DFT results

Q: What does HSE06 + spin-orbit coupling give for free carriers (electrons) in yttrium copper sulfide (YCuS$_2$) (Pnma, No. 62)?
A: The thermopower S with 1e+18 carriers/cm³ at 600 K is -680 uV/K, the thermopower S with 1e+19 carriers/cm³ at 600 K is -482 uV/K, the thermopower S with 1e+20 carriers/cm³ at 600 K is -285 uV/K and the thermopower S with 1e+21 carriers/cm³ at 600 K is -107 uV/K.